Computed values

C₁₈H₁₄OS₂ [P-1] by r2SCAN+rVV10 → field gradient Vzz (O) 14.5 ×10²¹ V/m², field gradient's asymmetry (O) 0.42, quadrupole coupling size (O) 8.99 MHz, highest NQR line (O) 2.61 MHz
LaAtBr [Cmcm] by r2SCAN+rVV10 → field gradient Vzz (Br) -3.93 ×10²¹ V/m², field gradient's asymmetry (Br) 0.01, quadrupole coupling size (Br) 29.4 MHz, highest NQR line (Br) 14.7 MHz
Ba6Rh2As [C2/m] by r2SCAN+rVV10 → magnetisation 0.013 T, spin polarisation at Fermi level 16 %
Pt₆NiCr [P4/mmm] by r2SCAN meta-GGA → mean Bader basin volume (Cr) 9.3 Å³, mean Bader basin volume (Ni) 10.0 Å³, mean Bader basin volume (Pt) 16.2 Å³